First-principles data

## RbAuTiO3 [Imma]
HSE06 results
energy of formation: -2.0 eV per atom

## weberite-type Y₃TaO₇ [#20]
HSE06 results
energy of formation: -3.6 eV per atom

## Pt₂Bi₃ [#167]
r2SCAN results
volume: 26 Å³ per atom

## RbNa₂BiTe₃ [#198], Hᵢ
the study of a defect (r2SCAN+rVV10, against HSE06's band edges) results
defect's formation energy in mid-gap, under the growth that favours it: 1.60 eV
formation energy of interstitial H⁺ at the valence-band top: 0.49 eV

## NaZr₂Ta₄Bi₂ [#139], (001) face
r2SCAN results
remark: on (001), next to Bi and Zr
barrier to splitting gaseous H2 in r2SCAN: 1.49 eV
transition-state energy for splitting H2 in r2SCAN: 1.49 eV

## BiNbO4 [Pnna]
G0W0 from r2SCAN (with r2SCAN's spin-orbit coupling added) results
calculated least direct gap by G0W0 with spin-orbit coupling: 4.38 eV
calculated excess of the least direct gap over the band gap by G0W0 with spin-orbit coupling: 0.06 eV

## Sc₂ZrO₄ [#63], (023) face
r2SCAN results
surface energy: 1.2 J/m²

## Mo₃NH₃ [#164]
r2SCAN results
shear modulus: 74 GPa
Young's modulus: 202 GPa